Relaxed structures from a DFT study of SiMe3(NMe2) adsorbed on fluorinated rutile GeO2(110), with 5.6 terminal F and 5.6 bridging F per nm²

They can include metastable forms and reference structures, such as a clean host or a free molecule. Learned potentials proposed many of the starting structures, and made any amorphous part.

A slab (C5F24Ge48H15NO84Si), relaxed in r2SCAN+rVV10 with the first 78 atoms held:
178
Lattice="10.6193 0 0 3.3333 10.0826 0 0 0 34" pbc="T T F"
F 0.001 0 5
F 2.326 1.68 5
F 4.652 3.361 5
F 6.977 5.042 5
F 9.302 6.722 5
F 11.627 8.402 5
F 6.473 0.841 5.663
F 8.798 2.521 5.663
F 11.123 4.201 5.662
F 2.83 5.882 5.662
F 5.155 7.562 5.662
F 7.481 9.243 5.663
Ge 0 0.001 6.717
Ge 2.326 1.681 6.717
Ge 4.651 3.361 6.717
Ge 6.977 5.042 6.717
Ge 9.302 6.722 6.717
Ge 11.627 8.403 6.717
O 8.725 0.173 6.83
O 4.22 1.508 6.831
O 11.05 1.853 6.83
O 6.546 3.189 6.831
O 2.756 3.534 6.83
O 8.871 4.869 6.831
O 5.082 5.214 6.83
O 11.197 6.55 6.83
O 7.407 6.895 6.83
O 2.903 8.23 6.83
O 9.733 8.575 6.83
O 5.228 9.91 6.83
Ge 5.31 0.001 6.934
Ge 7.635 1.681 6.933
Ge 9.961 3.361 6.933
Ge 1.667 5.042 6.933
Ge 3.992 6.722 6.933
Ge 6.318 8.403 6.933
O 6.473 0.841 8.081
O 8.798 2.521 8.082
O 11.123 4.201 8.081
O 2.829 5.882 8.081
O 5.155 7.562 8.081
O 7.48 9.243 8.081
O 0.001 0 8.687
O 2.326 1.681 8.687
O 4.651 3.361 8.687
O 6.977 5.042 8.687
O 9.302 6.722 8.687
O 11.628 8.402 8.687
Ge 1.163 0.841 9.883
Ge 3.489 2.521 9.883
Ge 5.814 4.201 9.883
Ge 8.139 5.882 9.883
Ge 10.465 7.562 9.883
Ge 12.79 9.243 9.883
O 8.341 0.704 9.957
Ge 6.473 0.841 10.008
O 4.604 0.977 9.957
O 10.666 2.385 9.957
Ge 8.798 2.521 10.009
O 6.93 2.657 9.957
O 2.373 4.065 9.957
Ge 11.123 4.201 10.009
O 9.255 4.338 9.958
O 4.698 5.745 9.957
Ge 2.83 5.882 10.008
O 11.581 6.018 9.957
O 7.023 7.426 9.957
Ge 5.155 7.562 10.008
O 3.287 7.699 9.958
O 9.349 9.106 9.957
Ge 7.481 9.243 10.008
O 5.612 9.379 9.957
O 0 0.001 11.112
O 2.326 1.681 11.112
O 4.651 3.361 11.112
O 6.976 5.042 11.112
O 9.302 6.722 11.112
O 11.627 8.403 11.112
O 6.473 0.841 11.89
O 8.798 2.521 11.891
O 11.123 4.201 11.891
O 2.829 5.882 11.89
O 5.155 7.563 11.89
O 7.48 9.243 11.89
Ge 0 0.001 12.983
O 8.751 0.137 13.048
O 4.194 1.545 13.048
Ge 2.325 1.681 12.983
O 11.076 1.817 13.048
O 6.52 3.226 13.048
Ge 4.651 3.362 12.984
O 2.783 3.498 13.048
O 8.845 4.906 13.048
Ge 6.976 5.042 12.985
O 5.108 5.179 13.048
O 11.17 6.586 13.048
Ge 9.301 6.722 12.985
O 7.433 6.859 13.047
O 2.876 8.267 13.049
Ge 11.626 8.403 12.984
O 9.758 8.539 13.048
O 5.201 9.947 13.048
Ge 5.309 0.001 13.113
Ge 7.635 1.681 13.114
Ge 9.96 3.362 13.114
Ge 1.667 5.042 13.114
Ge 3.992 6.723 13.113
Ge 6.317 8.403 13.113
O 6.473 0.841 14.318
O 8.799 2.52 14.319
O 11.123 4.202 14.319
O 2.829 5.883 14.319
O 5.154 7.564 14.318
O 7.479 9.243 14.318
O 10.618 0.001 14.924
O 2.325 1.683 14.921
O 4.652 3.364 14.922
O 6.976 5.044 14.923
O 9.3 6.723 14.924
O 11.625 8.403 14.924
Ge 1.163 0.843 16.059
Ge 3.49 2.524 16.062
Ge 5.814 4.204 16.066
Ge 8.138 5.883 16.066
Ge 10.463 7.563 16.066
Ge 12.787 9.242 16.063
O 8.365 0.669 16.188
O 4.576 1.013 16.178
O 10.692 2.349 16.188
O 6.904 2.696 16.182
O 2.397 4.031 16.181
O 9.229 4.374 16.185
O 4.724 5.712 16.183
O 11.553 6.056 16.185
O 7.048 7.393 16.184
O 3.26 7.736 16.186
O 9.374 9.071 16.185
O 5.584 9.418 16.189
Ge 6.47 0.843 16.275
Ge 8.796 2.523 16.275
Ge 11.123 4.204 16.276
Ge 2.829 5.882 16.276
Ge 5.155 7.562 16.273
Ge 7.482 9.244 16.274
F 2.328 1.687 17.348
F 4.653 3.364 17.346
F 6.977 5.044 17.348
F 9.299 6.723 17.348
F 10.616 0 17.352
F 11.627 8.403 17.351
F 6.458 0.85 18.001
F 8.802 2.518 18.006
F 11.125 4.197 18.006
F 2.83 5.878 18.003
F 5.152 7.568 18.004
F 7.479 9.245 18.004
H 5.364 9.932 19.083
H 11.047 1.992 19.175
H 8.47 0.281 19.379
H 3.208 7.685 19.646
C 5.288 9.982 20.18
C 11.146 1.846 20.262
C 8.404 0.149 20.46
H 2.791 0.52 20.521
H 5.416 8.967 20.548
N 0.698 0.457 20.597
H 1.393 2.436 20.582
H 10.245 2.255 20.716
C 2.993 7.797 20.71
H 10.913 9.54 20.652
H 8.119 1.117 20.878
H 12.718 7.205 20.923
Si 13.309 9.564 21.199
H 3.82 7.344 21.261
C 13.254 9.732 23.063
H 9.791 0.691 23.364
H 12.414 9.159 23.467
H 3.551 9.357 23.522

A slab (C5F24Ge48H15NO84Si), relaxed in r2SCAN+rVV10 with the first 78 atoms held:
178
Lattice="10.6193 0 0 3.3333 10.0826 0 0 0 34" pbc="T T F"
F 0.001 0 5
F 2.326 1.68 5
F 4.652 3.361 5
F 6.977 5.042 5
F 9.302 6.722 5
F 11.627 8.402 5
F 6.473 0.841 5.663
F 8.798 2.521 5.663
F 11.123 4.201 5.662
F 2.83 5.882 5.662
F 5.155 7.562 5.662
F 7.481 9.243 5.663
Ge 0 0.001 6.717
Ge 2.326 1.681 6.717
Ge 4.651 3.361 6.717
Ge 6.977 5.042 6.717
Ge 9.302 6.722 6.717
Ge 11.627 8.403 6.717
O 8.725 0.173 6.83
O 4.22 1.508 6.831
O 11.05 1.853 6.83
O 6.546 3.189 6.831
O 2.756 3.534 6.83
O 8.871 4.869 6.831
O 5.082 5.214 6.83
O 11.197 6.55 6.83
O 7.407 6.895 6.83
O 2.903 8.23 6.83
O 9.733 8.575 6.83
O 5.228 9.91 6.83
Ge 5.31 0.001 6.934
Ge 7.635 1.681 6.933
Ge 9.961 3.361 6.933
Ge 1.667 5.042 6.933
Ge 3.992 6.722 6.933
Ge 6.318 8.403 6.933
O 6.473 0.841 8.081
O 8.798 2.521 8.082
O 11.123 4.201 8.081
O 2.829 5.882 8.081
O 5.155 7.562 8.081
O 7.48 9.243 8.081
O 0.001 0 8.687
O 2.326 1.681 8.687
O 4.651 3.361 8.687
O 6.977 5.042 8.687
O 9.302 6.722 8.687
O 11.628 8.402 8.687
Ge 1.163 0.841 9.883
Ge 3.489 2.521 9.883
Ge 5.814 4.201 9.883
Ge 8.139 5.882 9.883
Ge 10.465 7.562 9.883
Ge 12.79 9.243 9.883
O 8.341 0.704 9.957
Ge 6.473 0.841 10.008
O 4.604 0.977 9.957
O 10.666 2.385 9.957
Ge 8.798 2.521 10.009
O 6.93 2.657 9.957
O 2.373 4.065 9.957
Ge 11.123 4.201 10.009
O 9.255 4.338 9.958
O 4.698 5.745 9.957
Ge 2.83 5.882 10.008
O 11.581 6.018 9.957
O 7.023 7.426 9.957
Ge 5.155 7.562 10.008
O 3.287 7.699 9.958
O 9.349 9.106 9.957
Ge 7.481 9.243 10.008
O 5.612 9.379 9.957
O 0 0.001 11.112
O 2.326 1.681 11.112
O 4.651 3.361 11.112
O 6.976 5.042 11.112
O 9.302 6.722 11.112
O 11.627 8.403 11.112
O 6.474 0.84 11.89
O 8.798 2.52 11.891
O 11.123 4.2 11.89
O 2.83 5.881 11.89
O 5.156 7.561 11.889
O 7.481 9.242 11.89
Ge 0 0 12.985
O 8.752 0.136 13.048
O 4.195 1.544 13.046
Ge 2.326 1.68 12.984
O 11.077 1.816 13.048
O 6.52 3.224 13.046
Ge 4.652 3.36 12.984
O 2.783 3.497 13.048
O 8.845 4.905 13.047
Ge 6.977 5.041 12.983
O 5.109 5.177 13.047
O 11.171 6.585 13.046
Ge 9.303 6.722 12.984
O 7.434 6.858 13.048
O 2.877 8.265 13.047
Ge 11.628 8.402 12.984
O 9.76 8.539 13.048
O 5.202 9.946 13.046
Ge 5.311 0 13.112
Ge 7.636 1.68 13.115
Ge 9.96 3.36 13.115
Ge 1.666 5.04 13.111
Ge 3.994 6.722 13.111
Ge 6.318 8.402 13.112
O 6.474 0.839 14.319
O 8.798 2.521 14.32
O 11.123 4.202 14.317
O 2.829 5.882 14.315
O 5.155 7.562 14.316
O 7.482 9.242 14.316
O 0 0 14.922
O 2.327 1.678 14.921
O 4.652 3.359 14.921
O 6.979 5.038 14.921
O 9.306 6.721 14.921
O 11.629 8.401 14.923
Ge 1.164 0.84 16.064
Ge 3.489 2.519 16.063
Ge 5.815 4.199 16.064
Ge 8.14 5.88 16.058
Ge 10.467 7.561 16.067
Ge 12.791 9.243 16.065
O 8.367 0.668 16.185
O 4.58 1.011 16.18
O 10.694 2.35 16.183
O 6.905 2.692 16.184
O 2.398 4.026 16.175
O 9.232 4.373 16.185
O 4.726 5.707 16.174
O 11.557 6.052 16.183
O 7.052 7.389 16.177
O 3.262 7.732 16.188
O 9.374 9.069 16.187
O 5.586 9.412 16.177
Ge 6.473 0.84 16.277
Ge 8.799 2.52 16.282
Ge 11.125 4.2 16.276
Ge 2.832 5.877 16.262
Ge 5.157 7.56 16.275
Ge 7.479 9.243 16.268
F 0.005 0.003 17.346
F 2.329 1.68 17.344
F 4.65 3.36 17.344
F 6.978 5.043 17.344
F 9.303 6.72 17.344
F 11.624 8.401 17.349
F 6.471 0.841 18.005
F 8.801 2.522 18.008
F 11.132 4.203 18.006
F 2.84 5.862 17.991
F 5.164 7.551 18.002
F 7.462 9.246 17.997
H 2.931 7.903 19.156
H 9.072 8.615 19.45
H 8.688 6.326 19.776
H 12.809 9.327 19.922
H 1.908 4.988 20.01
H 10.055 5.239 20.085
C 13.244 8.342 20.105
H 10.515 9.382 20.118
N 10.476 7.287 20.28
C 9.802 8.57 20.259
C 9.57 6.162 20.397
H 3.53 8.49 20.7
C 2.016 5.433 21
Si 12.082 7.205 21.011
H 9.257 8.749 21.201
H 3.074 5.379 21.271
H 9.215 6.037 21.434
H 12.078 4.828 21.718
C 11.899 7.816 22.779
H 11.589 8.863 22.808
H 11.162 7.226 23.329
H 12.853 7.735 23.304

A slab (C5F24Ge48H15NO84Si), relaxed in r2SCAN+rVV10 with the first 78 atoms held:
178
Lattice="10.6193 0 0 3.3333 10.0826 0 0 0 34" pbc="T T F"
F 0.001 0 5
F 2.326 1.68 5
F 4.652 3.361 5
F 6.977 5.042 5
F 9.302 6.722 5
F 11.627 8.402 5
F 6.473 0.841 5.663
F 8.798 2.521 5.663
F 11.123 4.201 5.662
F 2.83 5.882 5.662
F 5.155 7.562 5.662
F 7.481 9.243 5.663
Ge 0 0.001 6.717
Ge 2.326 1.681 6.717
Ge 4.651 3.361 6.717
Ge 6.977 5.042 6.717
Ge 9.302 6.722 6.717
Ge 11.627 8.403 6.717
O 8.725 0.173 6.83
O 4.22 1.508 6.831
O 11.05 1.853 6.83
O 6.546 3.189 6.831
O 2.756 3.534 6.83
O 8.871 4.869 6.831
O 5.082 5.214 6.83
O 11.197 6.55 6.83
O 7.407 6.895 6.83
O 2.903 8.23 6.83
O 9.733 8.575 6.83
O 5.228 9.91 6.83
Ge 5.31 0.001 6.934
Ge 7.635 1.681 6.933
Ge 9.961 3.361 6.933
Ge 1.667 5.042 6.933
Ge 3.992 6.722 6.933
Ge 6.318 8.403 6.933
O 6.473 0.841 8.081
O 8.798 2.521 8.082
O 11.123 4.201 8.081
O 2.829 5.882 8.081
O 5.155 7.562 8.081
O 7.48 9.243 8.081
O 0.001 0 8.687
O 2.326 1.681 8.687
O 4.651 3.361 8.687
O 6.977 5.042 8.687
O 9.302 6.722 8.687
O 11.628 8.402 8.687
Ge 1.163 0.841 9.883
Ge 3.489 2.521 9.883
Ge 5.814 4.201 9.883
Ge 8.139 5.882 9.883
Ge 10.465 7.562 9.883
Ge 12.79 9.243 9.883
O 8.341 0.704 9.957
Ge 6.473 0.841 10.008
O 4.604 0.977 9.957
O 10.666 2.385 9.957
Ge 8.798 2.521 10.009
O 6.93 2.657 9.957
O 2.373 4.065 9.957
Ge 11.123 4.201 10.009
O 9.255 4.338 9.958
O 4.698 5.745 9.957
Ge 2.83 5.882 10.008
O 11.581 6.018 9.957
O 7.023 7.426 9.957
Ge 5.155 7.562 10.008
O 3.287 7.699 9.958
O 9.349 9.106 9.957
Ge 7.481 9.243 10.008
O 5.612 9.379 9.957
O 0 0.001 11.112
O 2.326 1.681 11.112
O 4.651 3.361 11.112
O 6.976 5.042 11.112
O 9.302 6.722 11.112
O 11.627 8.403 11.112
O 6.473 0.84 11.892
O 8.798 2.521 11.893
O 11.124 4.201 11.893
O 2.829 5.882 11.892
O 5.155 7.563 11.892
O 7.48 9.243 11.892
Ge 0 0 12.981
Ge 2.326 1.681 12.981
Ge 4.652 3.362 12.983
Ge 6.977 5.042 12.984
Ge 9.302 6.722 12.984
Ge 11.627 8.402 12.983
Ge 5.31 0.001 13.114
O 8.751 0.136 13.052
O 4.195 1.545 13.051
Ge 7.635 1.681 13.114
O 11.076 1.817 13.052
O 6.52 3.225 13.051
Ge 9.961 3.361 13.114
O 2.783 3.498 13.051
O 8.845 4.905 13.051
Ge 1.667 5.042 13.115
O 5.108 5.179 13.051
O 11.17 6.585 13.051
Ge 3.992 6.722 13.114
O 7.433 6.858 13.05
O 2.876 8.266 13.051
Ge 6.318 8.402 13.113
O 9.758 8.539 13.051
O 5.202 9.947 13.052
O 6.473 0.84 14.322
O 8.799 2.519 14.322
O 11.123 4.201 14.322
O 2.83 5.883 14.322
O 5.154 7.564 14.322
O 7.48 9.242 14.322
O 10.618 -0.001 14.927
O 2.327 1.683 14.924
O 4.653 3.363 14.925
O 6.977 5.043 14.927
O 9.301 6.721 14.927
O 11.625 8.401 14.927
Ge 1.164 0.841 16.055
Ge 3.491 2.523 16.063
Ge 5.815 4.203 16.068
Ge 8.139 5.882 16.068
Ge 10.463 7.561 16.068
Ge 12.787 9.24 16.063
O 8.367 0.667 16.194
O 4.577 1.012 16.184
O 10.693 2.347 16.194
O 6.906 2.694 16.189
O 2.398 4.029 16.187
O 9.23 4.372 16.191
O 4.724 5.711 16.19
O 11.554 6.054 16.191
O 7.048 7.392 16.191
O 3.26 7.735 16.192
O 9.375 9.07 16.191
O 5.585 9.417 16.194
Ge 6.47 0.842 16.276
Ge 8.796 2.522 16.273
Ge 11.124 4.203 16.276
Ge 2.83 5.88 16.277
Ge 5.155 7.561 16.272
Ge 7.482 9.242 16.274
F 2.328 1.683 17.354
F 4.653 3.361 17.352
F 6.978 5.043 17.354
F 9.3 6.721 17.354
F 11.629 8.402 17.357
F 3.332 10.082 17.358
F 6.461 0.848 18.006
F 8.806 2.515 18.008
F 11.126 4.194 18.01
F 2.83 5.877 18.007
F 5.151 7.571 18.008
F 7.477 9.246 18.008
H 10.982 2.006 19.127
H 5.369 9.836 19.07
H 8.486 0.344 19.352
H 3.215 7.729 19.57
C 11.165 1.876 20.204
C 5.32 10.001 20.155
C 8.426 0.2 20.431
H 2.811 0.589 20.412
H 1.441 2.455 20.448
N 0.724 0.488 20.543
C 3.004 7.828 20.636
H 5.475 9.029 20.621
H 10.93 9.596 20.62
H 10.303 2.299 20.717
H 12.73 7.234 20.843
H 8.155 1.165 20.863
Si 13.323 9.585 21.15
H 3.834 7.367 21.177
C 13.324 9.753 23.013
H 9.875 0.712 23.32
H 12.491 9.185 23.436
H 3.629 9.37 23.449

A slab (C5F24Ge48H15NO84Si), relaxed in r2SCAN+rVV10 with the first 78 atoms held:
178
Lattice="10.6193 0 0 3.3333 10.0826 0 0 0 34" pbc="T T F"
F 0.001 0 5
F 2.326 1.68 5
F 4.652 3.361 5
F 6.977 5.042 5
F 9.302 6.722 5
F 11.627 8.402 5
F 6.473 0.841 5.663
F 8.798 2.521 5.663
F 11.123 4.201 5.662
F 2.83 5.882 5.662
F 5.155 7.562 5.662
F 7.481 9.243 5.663
Ge 0 0.001 6.717
Ge 2.326 1.681 6.717
Ge 4.651 3.361 6.717
Ge 6.977 5.042 6.717
Ge 9.302 6.722 6.717
Ge 11.627 8.403 6.717
O 8.725 0.173 6.83
O 4.22 1.508 6.831
O 11.05 1.853 6.83
O 6.546 3.189 6.831
O 2.756 3.534 6.83
O 8.871 4.869 6.831
O 5.082 5.214 6.83
O 11.197 6.55 6.83
O 7.407 6.895 6.83
O 2.903 8.23 6.83
O 9.733 8.575 6.83
O 5.228 9.91 6.83
Ge 5.31 0.001 6.934
Ge 7.635 1.681 6.933
Ge 9.961 3.361 6.933
Ge 1.667 5.042 6.933
Ge 3.992 6.722 6.933
Ge 6.318 8.403 6.933
O 6.473 0.841 8.081
O 8.798 2.521 8.082
O 11.123 4.201 8.081
O 2.829 5.882 8.081
O 5.155 7.562 8.081
O 7.48 9.243 8.081
O 0.001 0 8.687
O 2.326 1.681 8.687
O 4.651 3.361 8.687
O 6.977 5.042 8.687
O 9.302 6.722 8.687
O 11.628 8.402 8.687
Ge 1.163 0.841 9.883
Ge 3.489 2.521 9.883
Ge 5.814 4.201 9.883
Ge 8.139 5.882 9.883
Ge 10.465 7.562 9.883
Ge 12.79 9.243 9.883
O 8.341 0.704 9.957
Ge 6.473 0.841 10.008
O 4.604 0.977 9.957
O 10.666 2.385 9.957
Ge 8.798 2.521 10.009
O 6.93 2.657 9.957
O 2.373 4.065 9.957
Ge 11.123 4.201 10.009
O 9.255 4.338 9.958
O 4.698 5.745 9.957
Ge 2.83 5.882 10.008
O 11.581 6.018 9.957
O 7.023 7.426 9.957
Ge 5.155 7.562 10.008
O 3.287 7.699 9.958
O 9.349 9.106 9.957
Ge 7.481 9.243 10.008
O 5.612 9.379 9.957
O 0 0.001 11.112
O 2.326 1.681 11.112
O 4.651 3.361 11.112
O 6.976 5.042 11.112
O 9.302 6.722 11.112
O 11.627 8.403 11.112
O 6.472 0.841 11.893
O 8.797 2.521 11.893
O 11.121 4.201 11.892
O 2.829 5.883 11.891
O 5.156 7.564 11.891
O 7.481 9.244 11.893
Ge 0 0.001 12.983
Ge 2.325 1.681 12.983
O 11.076 1.817 13.05
Ge 4.651 3.361 12.982
O 2.782 3.499 13.049
Ge 6.976 5.042 12.983
O 5.107 5.179 13.049
Ge 9.302 6.723 12.983
O 7.433 6.859 13.05
Ge 11.627 8.403 12.983
Ge 5.31 0.001 13.117
O 8.751 0.136 13.05
O 4.194 1.545 13.052
Ge 7.634 1.681 13.117
O 6.519 3.226 13.052
Ge 9.958 3.36 13.115
O 8.845 4.906 13.052
Ge 12.284 5.04 13.109
O 11.171 6.585 13.052
Ge 3.994 6.724 13.109
O 2.877 8.266 13.052
Ge 6.32 8.404 13.115
O 9.759 8.539 13.05
O 5.202 9.947 13.052
O 6.473 0.84 14.324
O 8.798 2.52 14.324
O 11.124 4.201 14.32
O 2.831 5.88 14.316
O 5.155 7.561 14.32
O 7.481 9.242 14.323
O 10.617 0.003 14.926
O 2.323 1.684 14.925
O 4.648 3.365 14.926
O 6.975 5.045 14.925
O 9.3 6.725 14.926
O 11.626 8.405 14.927
Ge 1.161 0.842 16.066
Ge 3.488 2.52 16.064
Ge 5.815 4.201 16.064
Ge 8.138 5.884 16.066
Ge 10.462 7.566 16.065
Ge 12.788 9.246 16.065
O 8.365 0.67 16.194
O 4.577 1.015 16.186
O 10.692 2.352 16.195
O 6.902 2.695 16.186
O 2.397 4.03 16.192
O 9.229 4.376 16.184
O 4.724 5.712 16.192
O 11.556 6.056 16.184
O 7.047 7.391 16.194
O 3.258 7.734 16.184
O 9.374 9.072 16.194
O 5.584 9.416 16.184
Ge 6.471 0.843 16.284
Ge 8.796 2.523 16.283
Ge 11.12 4.204 16.269
Ge 2.829 5.882 16.252
Ge 5.154 7.567 16.269
Ge 7.479 9.245 16.283
F 2.325 1.679 17.35
F 4.649 3.364 17.353
F 6.978 5.042 17.35
F 9.306 6.721 17.354
F 11.631 8.398 17.358
F 3.333 10.078 17.354
F 6.466 0.849 18.012
F 8.795 2.53 18.011
F 11.116 4.223 18.006
F 2.831 5.88 17.992
F 5.137 7.576 18.006
F 7.472 9.248 18.011
H 5.15 5.548 19.246
H 2.409 3.567 19.251
H 11.585 6.247 19.541
H 3.081 7.763 19.546
H 3.492 2.472 20.127
H 5.849 4.173 20.118
C 2.786 3.3 20.239
C 5.288 5.105 20.233
C 11.814 6.079 20.603
C 3.156 7.493 20.609
H 1.942 2.934 20.827
H 5.904 5.79 20.82
N 2.613 6.178 20.826
H 11.442 5.091 20.865
H 4.209 7.534 20.882
Si 3.648 4.744 21.028
H 11.281 6.839 21.186
H 13.217 8.238 21.186
C 3.851 4.47 22.867
H 4.484 3.595 23.043
H 4.324 5.328 23.35
H 2.89 4.292 23.354
